compound	symmetry	case	method	result
ZnBe2Se3	Cc	Al on Zn's site	r²SCAN with HSE06 band edges	unpaired electrons (charge +1) 0.00; unpaired electrons (charge 0) 1; unpaired electrons (charge -1) 0.00
Si	-	substitutional chlorine, optimal growth conditions for forming the defect	r²SCAN with HSE06 band edges	formation energy with Fermi level at valence band top (charge +3) 3.79 eV; formation energy with Fermi level at valence band top (charge +2) 3.42 eV; formation energy with Fermi level at valence band top (charge 0) 4.40 eV; formation energy with Fermi level at valence band top (charge -1) 5.69 eV; formation energy with Fermi level at valence band top (charge -2) 7.05 eV; formation energy with Fermi level at valence band top (charge -3) 8.67 eV
orthorhombic LaGaO₃	Pnma	nitrogen substituting for oxygen, 8d (0.23, 0.54, 0.73), at the defect's most favourable chemical potentials	r²SCAN with HSE06 band edges	formation energy with Fermi level at valence band top (charge +3) -1.58 eV; formation energy with Fermi level at valence band top (charge +2) -0.07 eV; formation energy with Fermi level at valence band top (charge 0) 2.73 eV; formation energy with Fermi level at valence band top (charge -1) 4.79 eV
TiO2-II	Pbcn	Al on Ti's site	DFT-HSE06	transition level above valence band (+1/0) 0.67 eV; transition level below conduction band (+1/0) 3.52 eV; transition level above valence band (0/-1) 0.83 eV; transition level below conduction band (0/-1) 3.37 eV